DFT results

HSE06 with spin-orbit coupling gives hexagonal MgTa2N3 (P63/mcm) a distance between the Fermi level and the nearest Weyl or Dirac point by HSE06 of 0.00 eV, a separation of the Weyl points nearest the Fermi level by HSE06 of 0.00 Å⁻¹, a least gap on a sphere around the nearest Weyl or Dirac point by HSE06 of 0.061 eV and a log10 of the conduction electrons per cm³ at 300 K by HSE06 of 17.8.